First-principles data

According to G₀W₀@r2SCAN + r2SCAN relaxation energies, the point defect Au_{Be} in bromellite (BeO) (remark: spin-orbit coupling matters here, and is left out; less sure for a partly filled d or f shell; an unsure finite-size correction; the host's gap may be too narrow; not converged with the cell's size; not checked against measurements) has a (2+/1+) double donor level above the valence band of 1.79 eV and a (1-/3-) transition level above the valence band of 8.82 eV. At the r2SCAN with semicore states level, a Zn atom (bonded to 5 O at 1.96 to 2.20 Å) in amorphous In-Ga-Zn-O (In:Ga:Zn = 2:1:2) (defect-free, melt-quenched sample 7) (remark: such values missed their lab check; a learned potential made the glass) shows a C_Q(⁶⁷Zn) of 10.8 MHz. According to HSE06-D3//r2SCAN+rVV10, SiMe3(OH) adsorbed on bare monoclinic HfO2(-111) (coverage 0.76 per nm², reacted: split into SiC3H9O (on Hf) and H (on O), 1 O-H bond opened) (remark: not checked against measurements; other products may be lower) has an energy of reactive adsorption from the gas phase, negative for exothermic adsorption of -2.35 eV. According to rev-vdW-DF2//r2SCAN+rVV10, the reaction O-H* + Ta(NtBu)(NMe2)3 → O-Ta(NtBu)(NMe2)2* + HNMe2 (first ligand exchange) on α-cristobalite SiO2(101) with a single-silanol density of 4.9 nm⁻² (1.63 nm² supercell) (remark: r2SCAN+rVV10 missed its lab check on barriers; a barrierless path may exist; a lower path may exist) has a reaction barrier with respect to the adsorbed initial state of 0.11 eV, a transition-state energy relative to the separated reactants of -0.98 eV, a reverse activation barrier E_a,r with respect to the adsorbed products of 1.18 eV and a maximum rise in energy from any state to a later one on the full reaction and desorption profile of 0.88 eV. According to binary-encounter-Bethe (BEB) theory on G0W0 levels//ωB97X-D3(BJ), gaseous ZnH(OH) (name: hydrido(hydroxo)zinc) (remark: not checked against measurements) has an electron energy at the ionization cross section maximum of 100 eV. At the DFT (r2SCAN) level, a Ga atom (bonded to 4 O; 2.62 Å from the defect) at an O vacancy holding two H (charge 0; as two H on metals; the missing O was bonded to 3 Ga; nearest metals Ga at 1.9 Å, Ga at 2.0 Å, Ga at 2.1 Å, Ga at 3.7 Å and Ga at 3.9 Å) in amorphous In-Ga oxide (In:Ga = 1:5) (remark: such values missed their lab check; a learned potential made the glass) shows a ⁷¹Ga C_Q of 23.2 MHz and a quadrupolar asymmetry of 0.45. According to LDA on rescaled PBEsol geometries, the Fe impurity on the (111) surface of cubic Pt (Fm-3m) (Fe substituting for a surface-layer Pt atom at the foot of the close-packed B-type step (triangular microfacet) on unreconstructed vicinal (332), terrace width 12.8 Å, one Fe per 8.3 Å of step) has a μ(Fe) of 3.1 μB. At the DFT (PBEsol) level, W_3 supported on CH3-passivated Si(111), every top-layer Si atom capped by a single CH3 (lowest total energy among the structures sampled, no cluster-surface reaction) (remark: the same calculation in r2SCAN+rVV10 missed its lab check; the intact adatom is only metastable; rests on an intact structure that is metastable against reacting with the surface) shows an energy gain per atom on clustering of isolated adatoms (positive if clustering is favorable) of 3.71 eV and an energy cost of splitting off one atom as an isolated adatom of 5.45 eV. According to r2SCAN+rVV10 on rev-vdW-DF2 geometries, an ordered monolayer of the silanetriol C10H7F17O3Si (O-H* + R-Si(OH)3 → O-Si(OH)2R* + H2O, R = 1H,1H,2H,2H-perfluorodecyl) on 4H-SiC(0001), with one OH on each top Si atom (3.05 molecules per nm², 1 per cell) (remark: this kind of calculation missed its lab check; on the hexagonally stacked one of this polytype's two terraces; such changes were mostly too negative; the silanes aren't cross-linked; the uncoated slab has two close forms, which differ in work function; the reference surface relaxed to a lower form) has a work function shift ΔΦ on coating (vacuum-level step, excluding band bending) of 1.11 eV. At the hybrid DFT (HSE06) level, the point defect Sc_{Li} in LiNbO3-type LiTaO3 (remark: this charge state isn't settled) shows a d_NN(Sc–O) at q = +2 of 2.04 Å and a Sc off-site displacement, q = +2 of 0.02 Å. At the LAK on r2SCAN geometries level, a Zn atom (bonded to 4 O; 2.47 Å from the defect) at an O vacancy holding one H (charge -1; as H on metal; the missing O was bonded to 3 Ga; nearest metals Ga at 1.7 Å, Ga at 1.8 Å, Ga at 2.2 Å, Zn at 2.9 Å and Ga at 3.1 Å) in amorphous Ga-Zn oxide (Ga:Zn = 2:1) (remark: such values missed their lab check; a learned potential made the glass; metals trap two of the electrons) shows a C_Q(⁶⁷Zn) of 28.7 MHz. At the RPBE ΔSCF on r2SCAN+rVV10 geometries level, a C atom (bonded to H, 2 C and Ru; C-C 1.44 to 1.51 Å, C-Ru 2.15 Å; one of 2 alike) of intact adsorbed (benzene)(1,3-cyclohexadiene)ruthenium on uncovered (110) face of tungsten (coverage = 0.88/nm2) (remark: not checked against measurements; partly dissociated, with a bond stretched by over 18%) shows a core-level C 1s binding-energy shift (relative to C bonded to H, 2 C and Ru in gaseous Ru(C6H6)(chd), a weighted mean over 7 such atoms, after adding the adsorbate-free surface's work function) of -1.12 eV. According to r2SCAN+rVV10, the reaction Si2H6(g) + H* → Si2H5* + H2(g) (exchange with a surface group; the molecule's Si atom gives one of its own H atoms to the leaving group, and takes the surface's) at a surface Ge atom on H-covered Ge(001)-2×1 (2.56 nm² cell) has a ΔZPE‡ (transition state minus adsorbed state) of -0.11 eV, a ZPE contribution to the saddle-point energy relative to the separated reactants of -0.08 eV, a ZPE correction to the adsorption energy of the unreacted adsorbed state of 0.04 eV and a change in the reaction energy on including ZPE, for separated reactants going to separated products of -0.10 eV. At the DD-r2SCAN level, N on O's site in anatase TiO2 (I41/amd) (net spin 1 μB at charge +4 and 2 μB at charge +3, in a metastable form at charge +4) (remark: it has rearranged away from the named sites; one charge is never the lowest (negative U); such values missed their lab check) shows a vertical electron photoionization energy of the defect in charge state +3 of 3.89 eV. According to ωB97M-V//ωB97X-D3(BJ), the gas-phase protolysis AlH(C2H5)2 + H2 → AlH2(C2H5) + C2H6 has an Eckart κ(T) for the highest transition state at T = 100 °C of 4.5, an Eckart κ(T) for the highest transition state at T = 200 °C of 2.3, an Eckart κ(T) for the highest transition state at T = 300 °C of 1.7 and an Eckart κ(T) for the highest transition state at T = 400 °C of 1.5. At the LAK on r2SCAN geometries level, rutile GeO2 (P42/mnm) with Sb on 2.08% of the Ge sites (7.5×10²⁰ cm⁻³) (periodic array of neutral dopants, at the undoped r2SCAN lattice, no spin-orbit coupling) (remark: not checked against measurements) shows a shift of the valence band maximum on doping, referenced to the host atomic cores of -0.035 eV, a valence-band-edge spectral weight after doping of 98 %, a proportion of the VBM wavefunction residing on Sb of 0.0 %, an E_C(doped) − E_C(undoped) with the host cores aligned of -0.067 eV, a CBM spectral weight of 99 % and a Sb character of the CBM of 3.3 %. According to harmonic transition-state theory on r2SCAN+rVV10//rev-vdW-DF2, the surface reaction Mo(NH3)(PF3)(ads) → Mo(NH3)(ads) + PF3(ads) on Mo/N-terminated β-Mo2N(001) (remark: the same calculation in rev-vdW-DF2 missed its lab check on barriers; only an estimate, as no saddle converged) has a log10 k_f(200 °C) in s⁻¹ of 12.1, a log10 k_f(300 °C) in s⁻¹ of 12.1, a log10 k_f(400 °C) in s⁻¹ of 12.1 and a log₁₀(k_−1/s⁻¹), reverse step, per site with θ = 1 for each reacting adsorbate, T = 300 °C of 10.4. According to DD-RSH-CAM, the point defect Br_{S} in zinc-blende CdS (remark: a further charge may be stable; this method missed its lab check) has a highest stable charge state of 1 e and a lowest thermodynamically stable charge state of 0.00 e. At the hybrid DFT (HSE06) level, the Si_{Al}-H_{i} associate in α-Al2O3 (spin magnetic moments of 1 and 0 μB in charge states -1 and -2, respectively, metastable in charge state -2) (remark: such barriers missed their lab check, and real ones can be far lower) shows a ΔE_b for electron capture, q = -1 (classical, from potential energy curves along the configuration coordinate) of 0.09 eV and a ΔE_b for e⁻ capture (Marcus), initial charge state -1 of 0.08 eV. According to r2SCAN+rVV10, a surface O atom (bonded to 2 Zr, and to Si of the adsorbate; 0.1 Å above the adsorbate-free surface's top heavy atom) beside intact adsorbed SiF4 on bare monoclinic ZrO2(-111) (coverage 0.75 per nm²) (remark: at best metastable, as a reacted form is lower) has an O-Zr bond length (min) of 2.12 Å, a longest O-Zr bond distance of 2.26 Å and a length of the O-Si bond to the adsorbed species of 1.64 Å. At the r2SCAN+rVV10 level, OH-covered bixbyite-type Y2O3(111) with 3.1 nm⁻² bridge-bonded OH, after one-for-one Br-for-OH exchange of 2.1 OH nm⁻² (1.94 nm² surface cell) shows an average Bader charge, before surface modification, on surface Y atoms that receive 1 added Br of 2.23 e, a mean net atomic charge (Bader) after modification, surface Y with 1 added Br neighbors of 2.20 e, an initial mean bond distance to back-bonded O neighbours, intact bonds, for surface Y that takes up 1 added Br of 2.276 Å and a ⟨d(Y–O)⟩ of the intact back bonds after modification for surface Y bonded to 1 of the added Br atoms of 2.263 Å. At the rev-vdW-DF2 level, O at a subsurface interstitial site of the Al/Ru-terminated RuAl(110) surface (weakest-bound O at 10.5 atoms/nm² (8/cell), most stable subsurface site at depth ≤ 2.15 Å, others still adsorbed) shows a largest atomic displacement in the host lattice caused by all the cell's oxygen atoms together of 0.99 Å and a total host strain energy E_strain from all O atoms in the cell of 2.13 eV. According to optB88-vdW//rev-vdW-DF2, the reaction Ta((CH3)3CN)(N(CH3)2)3(g) + 3 [Al(CH3)2Cl]2(g) → Al3Ta(s) + 3 Al(CH3)Cl2(g) + CH3C(CH2)CH3(g) + 3 CH3NCH2(g) + 5/4 C2H4(g) + HCN(g) + 3/2 H2(g) + 11/2 CH4(g) (remark: this method missed its lab check, putting depositions too far uphill) has a reaction energy (electronic) of 8.83 eV, a reaction Gibbs energy at 200 °C with all gaseous species at partial pressures of 1 bar of 0.08 eV, a reaction Gibbs energy at 300 °C with all gaseous species at partial pressures of 1 bar of -1.56 eV and a reaction Gibbs energy at 400 °C with all gaseous species at partial pressures of 1 bar of -3.18 eV. At the rev-vdW-DF2 level, CH3CHOH on the (110) surface of molybdenum precovered with 2.7 CH2CHCH2 species per nm² (surface cell area 1.12 nm²) shows a length of the O–H bond in the adsorbed state of 0.98 Å. According to hybrid DFT (HSE06), Re on Hf's site in HfSiO4 (I41/amd) has a d_NN(Re–O) at q = +3 of 1.93 Å, a Re off-site displacement, q = +3 of 0.00 Å, a d_NN(Re–O) at q = +2 of 2.01 Å, a Re off-site displacement, q = +2 of 0.00 Å, a d_NN(Re–O) at q = +1 of 1.99 Å and a Re off-site displacement, q = +1 of 0.18 Å. At the LAK on r2SCAN geometries level, an O atom (bonded to 3 In; 3.74 Å from the defect) at interstitial H (charge +1; as a hydroxyl; nearest metals Ga at 2.5 Å, In at 2.6 Å, In at 2.9 Å, In at 3.0 Å and In at 3.1 Å) in amorphous indium gallium oxide with an atomic In:Ga ratio of 3:1 (remark: such values missed their lab check; a learned potential made the glass) shows a ¹⁷O quadrupolar coupling constant C_Q of 4.34 MHz. At the harmonic transition-state theory on RPBE//rev-vdW-DF2 level, decomposition of SiH2I2* to SiHI2* + H* on Ru/Si-terminated RuSi(110) in the CsCl structure type, preloaded with 7.2 Cl/nm² (surface cell area 0.97 nm²) (remark: the layer rearranges into a higher form than its reference, and a lower one may exist; the surface itself rearranges) shows a log₁₀(k_−1/s⁻¹), reverse step, per site with θ = 1 for each reacting adsorbate, T = 300 °C of 6.0. According to DFT (r2SCAN), Pd at the (20-21)[1-210] symmetric tilt grain boundary of hcp Ru (Ru substitutional site, 1.2 Å off the boundary plane, 1 solute/0.72 nm²) (remark: this method missed its lab check) has a segregation energy ΔE_seg from a bulk Ru substitutional site (negative if bound) of -0.24 eV. At the DFT (r2SCAN) level, an O vacancy with added H and Cl near the interface of Si4O5N2 on Si(001) (0.3 Å into the amorphous Si4O5N2 from interface 1) (remark: one site in one model; its depth differs with its charge; not checked against measurements) shows a passivation energy relative to molecular H2 and Cl2, E_F at Si mid-gap, negative when exothermic of -1.74 eV and a passivation reaction energy (negative if exothermic) from HCl (Fermi level at mid-gap of Si) of -0.77 eV. According to HISS, substitutional O_N near the interface of SiO2 on a Si3N4 substrate (d = 0.5 Å from interface 2 into a-Si3N4, local coordination 3 × Si) (remark: one site in one model; the same calculation in HSE06 missed its lab check) has a (+1/0) charge transition level above the VBM of amorphous Si3N4 of 2.68 eV and a (0/-1) charge transition level above the VBM of amorphous Si3N4 of 3.30 eV. At the rev-vdW-DF2 level, the reaction Cu(Cp)* → Cu* + (Cp)* on Al/Cu-terminated θ-CuAl2(101) (remark: this method missed its lab check; the saddle has no imaginary mode on a rigid slab; the surface itself rearranges) shows a forward barrier E_a,fwd, referenced to the adsorbed reactant of 0.26 eV. According to RPBE, a single Mg adatom at a B step (with a triangular microfacet) of Al(111) (remark: the same calculation in r2SCAN+rVV10 missed its lab check on metal adatoms) has an adsorption energy at the step foot, relative to the free atom (negative = bound) of -1.251 eV.